First-principles data

At the MS-B86bl level, a magnesium substitutional on titanium (13-fold site) in Ru2Ti3Zr (P4/mmm, No. 123) (1 out of 12) (remark: doubtful: it includes the strain energy of another functional's geometry) shows an energy of substitution of 0.9 eV.
At the GGA-PBEsol level, a tin substitutional on gallium (next to 3 As and 1 P) in AlAs3Ga3P (Pmm2, No. 25) (1 out of 12) shows an energy of substitution of 1.5 eV.
According to GGA-PBEsol, a cobalt substitutional on iron in Fe4WZn (F-43m, No. 216) (1 out of 16) has an energy of substitution of 0.1 eV.
At the vdW-DF3-opt1 level, a lithium substitutional on palladium in Mg4Pd3 (R-3, No. 148) (1 out of 12) (remark: doubtful: it includes the strain energy of another functional's geometry) shows an energy of substitution of 1.2 eV.
According to MACE-MPA-0 (machine-learned potential), a selenium substitutional on chlorine (next to 3 K, 1 Rb and 2 Tl) in Cl4K2RbTl (P2/m, No. 10) (1 out of 16) has an energy of substitution of 2.5 eV.
According to r²SCAN+rVV10, a platinum substitutional on nickel in NiSc3Zn2 (C2/m, No. 12) (1 out of 4) has an energy of substitution of -1.9 eV.
At the r²SCAN level, Cd substituting for Hg in CuHgF5 (C2/m) (1 in 4) shows an energy of substitution of -2.6 eV.
At the GGA-PBEsol level, a manganese substitutional on magnesium in ilmenite-type magnesium metagermanate (R-3, No. 148) (1 out of 8) shows an energy of substitution of 3.3 eV.